Calculated properties

Formula & Space group & Case & Theory & Remark & Result \\
\hline
LiAg3Cl4 & I-42m & (100) surface, 5.8 Å film & r²SCAN & - & calculated smallest valence-to-conduction band gap at the same k-point 2.863 eV \\
InGa₃Se₃S & Pm & two-dimensional crystal, 1 layer thick & HSE06+D3 & - & calculated smallest valence-to-conduction band gap at the same k-point 2.853 eV \\
Cu2HgGeSSe3 & Cm & - & r2SCAN+D3(BJ)-ATM+SOC & doubtful: the gap is so narrow that the bands may be crossed or inverted & calculated smallest valence-to-conduction band gap at the same k-point 0.041 eV \\
Cs2PbCl2Br2 & I4/mmm & - & HISS+SOC & - & calculated smallest valence-to-conduction band gap at the same k-point 2.652 eV; hole eff. mass (directional harmonic avg.) 0.362 m_e \\
Cd2SSe & Pmmn & (001) surface, 7.8 Å film & r²SCAN & - & calculated smallest valence-to-conduction band gap at the same k-point 0.368 eV \\
SrSbS2I & P21/m & (110) surface, 4.2 Å film & HSE06 & - & calculated smallest valence-to-conduction band gap at the same k-point 3.103 eV \\
Na2HfI6 & R-3 & - & r²SCAN & - & calculated smallest valence-to-conduction band gap at the same k-point 2.635 eV \\
Sn₂PtSe₆ & C2/m & two-dimensional crystal, 1 layer thick & HISS+SOC & - & calculated smallest valence-to-conduction band gap at the same k-point 2.061 eV \\
beta-NaFeO2-type cadmium germanium nitride & - & - & LDA & - & calculated smallest valence-to-conduction band gap at the same k-point 1.169 eV \\
HgGeSe & P3m1 & (11-20) surface, 9.8 Å film & HSE06 & - & calculated smallest valence-to-conduction band gap at the same k-point 1.375 eV \\
K₂CuVSe₄ & Fddd & - & HSE06 & - & calculated smallest valence-to-conduction band gap at the same k-point 2.104 eV \\
MgSnGe2O6 & R3 & sheet, 3 layers & HSE06 & - & calculated smallest valence-to-conduction band gap at the same k-point 4.147 eV \\